hafnium impurity at the CSL Σ3 (112)[1-10] symmetric tilt boundary in face-centred cubic copper, one solute atom per 0.63 nm²
functional: DFT (r2SCAN)
remark: not checked against measurements
free-surface segregation energy from a substitutional site in bulk Cu (negative if bound) (solute at its most stable site on either fracture surface): -0.24 eV

2H-MoTe2 (P63/mmc) with F on 1% of the Te sites (2.6×10²⁰ cm⁻³), bulk layered crystal, periodic array of neutral dopants, at the undoped r2SCAN+rVV10 lattice, site symmetry m, no spin-orbit coupling
functional: LAK on r2SCAN+rVV10 geometries
remark: not checked against measurements; another form is close in energy, and other methods may prefer it
computed mean energy of the majority-spin impurity band in the gap (above the valence band edge): 0.19 eV
computed bottom of the majority-spin impurity band in the gap (above the valence band edge): 0.19 eV
computed top of the majority-spin impurity band in the gap (above the valence band edge): 0.20 eV
filling of the majority-spin impurity band in the gap: 100 %
share on F of the majority-spin impurity band in the gap: 4 %
share on F's neighbors of the majority-spin impurity band in the gap: 49 %

fluorinated bixbyite In2O3(111), with 10.1 F per nm², recoil ejection of F from the surface, kick along the outward normal to the F atom, which has 1 F-In bond to the surface and is outermost, 1.78 nm² cell at 0 K, one trajectory after a recoil of 4.362 eV
functional: r2SCAN molecular dynamics
gain in potential energy (at 8.41 fs): 1.08 eV
gain in potential energy (at 18.72 fs): 2.28 eV
gain in potential energy (at 31.9 fs): 2.91 eV
gain in potential energy (at 45.11 fs): 3.18 eV
gain in potential energy (at 62.72 fs): 3.36 eV

*Al(CH3)2 + *Ti(CH3)Cl3 → *Al(CH3)2Cl + *Ti(CH3)Cl2 on Al-terminated Al3Ti(110)
functional: harmonic transition-state theory on r2SCAN+rVV10//rev-vdW-DF2
remark: the same calculation in rev-vdW-DF2 missed its lab check on barriers; an adsorbate has partly split; may include the slab's own magnetism; further bonds break past the saddle
log10 of the backward rate constant in s⁻¹ (300 °C, per site at unit coverages): 11.9

[Pt(C5H7O2)(OH)(H2O)] in aqueous solution, square planar, singlet, ligand bound by 2 carbonyl O; ligand, in any protonation state: acetylacetonate
functional: B3LYP-D4/C-PCM with no outer waters
remark: a structure keeps a stray imaginary mode
O-H bond length of the most positive H: 0.974 Å
zero-point energy: 396.5 kJ/mol
coordination number of Pt: 4

initially bare Si0.5Ge0.5(100), with buckled dimers (p(2×2)), after adsorbing 8.2 Cl per nm², 1.23 nm² cell
functional: HSE06//r2SCAN+rVV10
remark: a rebuilt layer, which a real surface needn't reach; one random arrangement of the alloy; r2SCAN+rVV10 missed its lab check on level shifts
shift of the vacuum level from the unmodified surface (against the potential deep in the slab): 0.54 eV

amorphous In-Ga-Zn oxide (In:Ga:Zn = 1:1:4), Zn atom (bonded to 4 O; 3.93 Å from the defect) at interstitial H (charge +1; as a hydroxyl; nearest metals Zn at 2.3 Å, Ga at 2.6 Å, Ga at 2.7 Å, In at 2.9 Å and Zn at 2.9 Å)
functional: DFT (r2SCAN)
remark: such values missed their lab check; a learned potential made the glass
quadrupole coupling C_Q of ⁶⁷Zn: 19.9 MHz
field-gradient asymmetry η: 0.84

CoH(PF3)4_ad → CoH(PF3)3_ad + PF3_ad on H-precovered CoSi2(111) (Si-term., 8.1 H_ad/nm²), 1.49 nm² cell
functional: harmonic transition-state theory on optB88-vdW//rev-vdW-DF2
remark: the same calculation in rev-vdW-DF2 missed its lab check on clean surfaces' barriers; the layer has a lower arrangement that the search missed; only an estimate, as no saddle converged; may be too fast, as any rise to the separated fragments isn't counted
log10 of the forward rate constant in s⁻¹ (200 °C): -4.3
log10 of the forward rate constant in s⁻¹ (300 °C): -1.4
log10 of the forward rate constant in s⁻¹ (400 °C): 0.6
log10 of the reaction probability per collision from the gas (300 °C, if the layer doesn't block it): -10.4

alpha-quartz GeO2 (space group P3121), Al dopant on a Ge site next to a F dopant on an O site, charge +1, spin 1/2, about C1 symmetry
functional: hybrid DFT (HSE06)
remark: HSE06, which gave the structure, may spread the hole too far
net spin on all the Al atoms: -0.01 electrons
net spin on all the F atoms: 0.00 electrons
net spin on all the Ge atoms: -0.01 electrons
net spin on all the O atoms: 1.03 electrons

diamond (C), substitutional Mo, charge -1, spin 1/2, about D2d symmetry, nucleus: C with 4 C at 1.54 to 1.56 Å, 2.96 Å from the atom with the most spin, mean of 4 alike
functional: r2SCAN on HSE06 geometries
remark: in a test radical the isotropic part was over 25% off the all-electron value
isotropic ¹³C hyperfine coupling a: 2.25 MHz
axial ¹³C hyperfine coupling b (A∥ = a + 2b): 0.76 MHz

AlH(N(CH3)2)2(ads) on RuAl(110) with Al/Ru surface termination
functional: rev-vdW-DF2
remark: this method missed its lab check on binding energies
harmonic free energy of adsorption at 10 Pa (200 °C): -2.02 eV
harmonic free energy of adsorption at 10 Pa (300 °C): -1.70 eV
harmonic free energy of adsorption at 10 Pa (400 °C): -1.39 eV

AsIn, Au dopant on an In site, neutral, 2 unpaired electrons, 1e20 defects/cm³
functional: HSE06 (partly with r2SCAN force constants) + T-matrix and Boltzmann transport
remark: the same calculation in r2SCAN missed its lab check; leaves out scattering by the defect's spin or reorientation; from a small supercell, whose images affect the defect strongly
lattice thermal conductivity at 200 K: 12.0 W/(m K)
lattice thermal conductivity at 400 K: 7.36 W/(m K)
lattice thermal conductivity at 600 K: 5.38 W/(m K)

Si(100)-(2×1) slab fully Br-capped at the dimers, one Br per dimer atom, etch step (*Si)2SiBr2 + Br(g) → (*Si)SiBr3 + *Si• (Br• breaking the Si-Si back bond; once the site has reacted with 1 Br2), 1.18 nm² cell
functional: HSE06-D3(BJ)//r2SCAN+rVV10
remark: this method missed its lab check on barriers; includes the strain of a crowded layer; its electronic state is in doubt; one ligand starts as a bridge to another atom; semilocal DFT tends to lower or remove radicals' barriers
overall barrier (largest rise from any state to a later one): 0.68 eV

gas-phase formation of Pt(CH3)I(CO)2 and CH4 from Pt(CH3)2(CO)2 and HI by protonolysis
functional: r2SCAN-D4//ωB97X-D3(BJ)
remark: the same calculation in ωB97M-V missed its lab check on transition metals' reaction enthalpies
reaction enthalpy at 298 K: -132.7 kJ/mol

CCHCCH(O)CH2CH2CC(ads) → CCCH2CH2CH(C)O(ads) + CHC(ads) on Ir(100)
functional: RPBE//rev-vdW-DF2
remark: not checked against measurements
reaction energy (each species adsorbed separately): -0.17 eV

a shorted capacitor of wurtzite Al0.67Sc0.33N (0001) between W(110) electrodes, 8 cation planes thick, ordered alloy with zigzag chains of the rarer cation, bcc W strained to fit the film, abrupt single-domain model, with 1 N added for each outermost cation at its top interface, polarized away from the top interface
functional: PBEsol on r2SCAN+rVV10 geometries
remark: not checked against measurements; an electrode reconstructed; includes any change in the interface's reconstruction
energy change from the stoichiometric interface (relative to N2 at 0 K, uncorrected): -0.46 eV per N added

exit-channel complex of the gas-phase RhF6 + Ga(CH3)3 → Rh(CH3)F5 + Ga(CH3)2F ligand exchange, quartet
functional: r2SCAN-D4//ωB97X-D3(BJ)
remark: not checked against measurements
enthalpy at 298 K relative to the separated reactants: -407.1 kJ/mol

bare (010)-oriented β-Ga2O3 surface, band of the rock of CH3 bonded to N (the 3rd highest in wavenumber of 3 such; 2 modes per cell) at the reacting site after the step SiMe3(NMe2) → SiMe3* + NMe2*, 1.4 nm² cell
functional: rev-vdW-DF2
remark: such values missed their lab check in r2SCAN+rVV10; the product may have lower forms
harmonic wavenumber (intensity-weighted mean): 1101 cm-1

HfO4Zr (space group Pc), C dopant on an O site next to a C dopant on an O site, polar orthorhombic phase, Hf and Zr in alternate (001) planes, charge -1, spin 1/2, on the O site with 2 Hf and 2 Zr at a mean 2.19 Å and the O site with 2 Hf and 2 Zr at a mean 2.19 Å, about C1 symmetry, nucleus: O with 2 Hf at 2.12 to 2.23 Å and 2 Zr at 2.17 to 2.24 Å, 2.85 Å from the atom with the most spin
functional: PBEsol on HSE06 geometries
remark: this charge is never the stable one
isotropic ¹⁷O hyperfine coupling a: -5.31 MHz
axial ¹⁷O hyperfine coupling b (A∥ = a + 2b): -1.54 MHz
quadrupole coupling eQVzz/h of ¹⁷O: -1.28 MHz
net spin on the atom (in its Voronoi cell): 0.012 electrons

the reaction N2H4* → NH2NH* + H* on Ru(10-15) precovered with 0.6 cymene per nm², 1.69 nm² cell, cymene: p-cymene
functional: RPBE//rev-vdW-DF2
remark: not checked against measurements; the search may have missed a lower arrangement of the layer
reaction energy (each species adsorbed separately): -0.20 eV

B segregant at the Ti-terminated Cu(111)/TiN(111) coincidence interface, one solute atom per 0.66 nm², matched at 4:3 surface cells, rotated by 30°, TiN strained by -2.4% and -2.4%
functional: RPBE
remark: not checked against measurements; an idealized interface, with no sites tried inside the TiN
segregation energy from an interstitial site in bulk Cu (negative if bound) (most stable site): -1.25 eV

surface reaction CH3C(O)2CHC(CH3)O_ads → CH3C(O)2CHC(CH2)O_ads + H_ads on single-crystal Rh(100)
functional: optB88-vdW//rev-vdW-DF2
remark: not checked against measurements
reaction energy (each species adsorbed separately): -0.48 eV

HfO4Si (space group I41/amd), S diffusing interstitially, path: the lowest for long-range travel along one line, charge +2
functional: DFT (PBEsol)
remark: not checked against measurements
migration barrier: 1.52 eV
migration volume (positive if pressure raises the barrier): 2.5 Å³
slope of the migration barrier with tensile biaxial strain in the (001) plane: -177 meV/%
slope of the migration barrier with tensile strain under uniaxial stress along [100] (minimum over orientations): -100 meV/%
slope of the migration barrier with tensile strain under uniaxial stress along [100] (maximum over orientations): -67 meV/%

gaseous MnCp(CO)2(CNMe), name: dicarbonyl(cyclopentadienyl)(methyl isocyanide)manganese
functional: ωB97X-D3(BJ)
zero-point energy: 4.140 eV